First-principles data

| Crystal | Space group | Method | Result |
|---|---|---|---|
| tetragonal ReTeSeCl4 | #82 | r²SCAN+rVV10 | mean Bader basin volume (Re) 14.0 Å³; mean Bader basin volume (Te) 24.7 Å³; mean Bader basin volume (Se) 24.4 Å³; mean Bader basin volume (Cl) 31.1 Å³ |
| Au2BiSb | Pmmn | r²SCAN+rVV10 | mean Bader basin volume (Au) 22.8 Å³; mean Bader basin volume (Bi) 27.0 Å³; mean Bader basin volume (Sb) 24.3 Å³ |
| tetragonal PtAu2Zn | #123 | DFT (r2SCAN) | mean Bader basin volume (Pt) 18.0 Å³; mean Bader basin volume (Au) 17.4 Å³; mean Bader basin volume (Zn) 10.8 Å³ |
| hexagonal LaCo3Ga2 | #191 | DFT (r2SCAN) | mean Bader basin volume (La) 20.9 Å³; mean Bader basin volume (Co) 14.9 Å³; mean Bader basin volume (Ga) 14.6 Å³ |
| tetragonal Sc5NiIn4 | #123 | DFT (r2SCAN) | mean Bader basin volume (Sc) 13.1 Å³; mean Bader basin volume (Ni) 22.1 Å³; mean Bader basin volume (In) 30.5 Å³ |
| triclinic PdAg2Zn9 | #2 | DFT (r2SCAN) | mean Bader basin volume (Pd) 17.6 Å³; mean Bader basin volume (Ag) 17.4 Å³; mean Bader basin volume (Zn) 13.5 Å³ |
| tetragonal CaPdZnSi2 | #119 | DFT (r2SCAN) | mean Bader basin volume (Ca) 13.2 Å³; mean Bader basin volume (Pd) 20.8 Å³; mean Bader basin volume (Zn) 14.5 Å³; mean Bader basin volume (Si) 19.1 Å³ |
| Cs2Pa3OsO12 | R-3m | DFT (r2SCAN) | mean Bader basin volume (Cs) 42.0 Å³; mean Bader basin volume (Pa) 16.0 Å³; mean Bader basin volume (Os) 9.3 Å³; mean Bader basin volume (O) 17.0 Å³ |
| Sc3MgZr4 | P-1 | DFT (r2SCAN) | mean Bader basin volume (Sc) 17.7 Å³; mean Bader basin volume (Mg) 14.2 Å³; mean Bader basin volume (Zr) 30.7 Å³ |
| orthorhombic RbLiNp2S4 | #63 | DFT (r2SCAN) | mean Bader basin volume (Rb) 27.5 Å³; mean Bader basin volume (Li) 3.4 Å³; mean Bader basin volume (Np) 21.7 Å³; mean Bader basin volume (S) 32.8 Å³ |
| monoclinic Cs2Rb3F5 | #12 | DFT (r2SCAN) | mean Bader basin volume (Cs) 36.7 Å³; mean Bader basin volume (Rb) 26.5 Å³; mean Bader basin volume (F) 18.4 Å³ |
| Lu4PuN5 | I4/mmm | DFT (r2SCAN) | mean Bader basin volume (Lu) 12.3 Å³; mean Bader basin volume (Pu) 17.0 Å³; mean Bader basin volume (N) 14.2 Å³ |
| tetragonal Pd6In2B | #123 | DFT (r2SCAN) | mean Bader basin volume (Pd) 16.7 Å³; mean Bader basin volume (In) 15.8 Å³; mean Bader basin volume (B) 6.0 Å³ |
| tetragonal La2Sc2Pt2O | #139 | DFT (r2SCAN) | mean Bader basin volume (La) 23.2 Å³; mean Bader basin volume (Sc) 10.5 Å³; mean Bader basin volume (Pt) 33.0 Å³; mean Bader basin volume (O) 12.3 Å³ |
| hexagonal Y4SnC2S | #187 | DFT (r2SCAN) | mean Bader basin volume (Y) 15.1 Å³; mean Bader basin volume (Sn) 38.8 Å³; mean Bader basin volume (C) 20.8 Å³; mean Bader basin volume (S) 26.7 Å³ |
| monoclinic Pd8Ga2Si | #12 | DFT (r2SCAN) | mean Bader basin volume (Pd) 16.5 Å³; mean Bader basin volume (Ga) 11.3 Å³; mean Bader basin volume (Si) 9.8 Å³ |